First-principles data

Q: What does r2SCAN on r2SCAN+rVV10 geometries give for a surface Ta atom (bonded to 5 N, and to O of the adsorbate; 0.1 Å below the adsorbate-free surface's top heavy atom; Ta-N 1.96 to 2.35 Å, Ta-adsorbate O 1.94 Å) beside reacted O3 (split into 3 × O (on Ta)) on adsorbate-free cubic-phase TaN(100) with structural distortion (coverage 0.65 per nm²) (remark: the thin slab distorts; the surface is metastable, as it has a lower form; other products may be lower)?
A: The ground-state q_Bader(Ta) is 2.34 e and the Bader charge on core-ionised Ta, counting the hole's positive charge is 1.88 e.